| Crystal | Case | Functional | Remark | Energy of the transition state relative to the neutral dangling bond alone, H2 in the gas and a hole at the valence edge of Si0.5Ge0.5 [eV] | Energy of the final state relative to the neutral dangling bond alone, H2 in the gas and a hole at the valence edge of Si0.5Ge0.5 [eV] |
|---|---|---|---|---|---|
| germanium dangling bond with two Si back-bonds and one Ge back-bond near the SiO2/Si0.5Ge0.5(001) interface, Si0.5Ge0.5 relaxed | 0.5 Å into the Si0.5Ge0.5 from interface 2, total charge +1, reaction: Ge-H + H in a bond of the channel → bare Ge + H2 | HSE06 | one path at one site in one model; this method missed its lab check | 1.13 | 0.43 |